First-principles data

Zr2RuZn (P4/mmm), (110) surface, 4.6 Å film by PBEsol -> work function 3.94 eV
(100)-oriented Pt$_{2}$NiZn surface (I4/mmm), 9.7 Å thick film by AM05 -> work function 4.75 eV
ZrNi$_{2}$Si, (10$\bar{1}$0) thin film, ~10 Å thick, indexed on the ordered crystal's axes by N12 -> work function 3.28 eV
(001)-oriented Rh$_{2}$Cu$_{5}$ surface (C2/c), 10.0 Å thick film by PBEsol -> work function 4.52 eV
(100)-oriented Y$_{4}$Al$_{2}$O surface (I4/mmm), 11.4 Å thick film by HSE06 -> work function 3.04 eV
(100)-oriented Fe$_{2}$Ni$_{5}$ surface (C2/m), 10.0 Å thick film by PBEsol -> work function 4.91 eV
PdNiCu$_{4}$, (110) thin film, roughly 9 Å in thickness, outermost Cu sites occupied by Ag by r2SCAN -> work function 4.55 eV
TaIrCo (P63/mmc), (10-10) surface, 11.0 Å film by vdW-DF-cx -> work function 3.97 eV
auricupride (AuCu$_{3}$), (311) face, 5.6 Å thick film by LDA -> work function 4.81 eV
NiCu$_{4}$, (110) thin film, around 8 Å thick, {210} surface in the parent cubic setting, substitutional Ru on the outermost Cu sites by HSE06 -> work function 4.05 eV
(11$\bar{2}$0)-oriented AgMnSe$_{2}$ surface (R3m), 5.5 Å thick film by LDA (remark: not the ground state) -> work function 5.07 eV
(110)-oriented Au$_{8}$Ag surface (I4/mmm), 6.1 Å thick film by LDA -> work function 5.12 eV
(110)-oriented La$_{4}$Ir$_{2}$Rh surface (C2/m), 12.2 Å thick film by vdW-DF2 -> work function 2.25 eV
(110)-oriented Ru$_{4}$CoAl$_{5}$ surface (P4/mmm), 4.2 Å thick film by r2SCAN -> work function 4.70 eV
(11$\bar{2}$0)-oriented CoAl surface (P3m1), 4.0 Å thick film by HSE03 -> work function 4.17 eV
(110)-oriented Mo$_{5}$Ir$_{4}$Ni surface (P4/mmm), 7.7 Å thick film by HSE06 -> work function 4.63 eV
(10$\bar{1}$0)-oriented ZrTaCSn surface (P$\bar{3}$m1), 11.4 Å thick film by r2SCAN -> work function 3.66 eV
(100)-oriented TiWO$_{3}$ surface (C2/m), 5.2 Å thick film by HSE06 (remark: doubtful) -> work function 4.49 eV
Nb2IrPd, (110) film, about 8 Å thick, with Ta for the outermost Nb by LDA -> work function 4.64 eV
(10$\bar{1}$1)-oriented BaGa$_{2}$Ge$_{2}$ surface (P$\bar{3}$m1), 10.0 Å thick film by LDA (remark: doubtful) -> work function 3.27 eV
(10$\bar{1}$0)-oriented LiYbCu$_{2}$P$_{2}$ surface (P$\bar{3}$m1), 10.2 Å thick film by PBEsol -> work function 4.93 eV
(11$\bar{2}$0)-oriented Sc$_{2}$SbTe surface (R$\bar{3}$m), 8.2 Å thick film by LDA -> work function 4.00 eV
(100)-oriented NbCuAl surface (I4mm), 4.3 Å thick film by HSE06 -> work function 3.96 eV
(001)-oriented ZrCuGe surface (P4/nmm), 13.3 Å thick film by HSE06 -> work function 3.03 eV
(11$\bar{2}$0)-oriented LaPt$_{4}$CuGa$_{2}$ surface (R$\bar{3}$m), 4.2 Å thick film by HSE06 -> work function 4.54 eV
(010)-oriented Fe$_{3}$PdNi$_{6}$ surface (P2$_{1}$/m), 8.1 Å thick film by r2SCAN -> work function 4.93 eV
(100)-oriented ordered Hf$_{0.5}$Ti$_{0.5}$B$_{2}$ surface (I$\bar{4}$m2), 6.4 Å thick film by SCAN+rVV10 -> work function 4.68 eV
(100)-oriented WRu$_{3}$ surface (I4/mmm), 3.8 Å thick film by AM05 -> work function 4.21 eV
(110)-oriented C54 TiGe$_{2}$ surface (Fddd), 6.5 Å thick film by HSE06 -> work function 4.61 eV
(110)-oriented Heusler ScPd$_{2}$Al surface, 8.9 Å thick film by mBEEF -> work function 4.09 eV
(100)-oriented SrAgZnSi$_{2}$ surface (I$\bar{4}$m2), 4.3 Å thick film by HSE03 -> work function 3.47 eV
(10$\bar{1}$0)-oriented Zr$_{3}$Rh$_{2}$PdAl$_{3}$ surface (P$\bar{6}$2m), 6.2 Å thick film by PBEsol -> work function 3.77 eV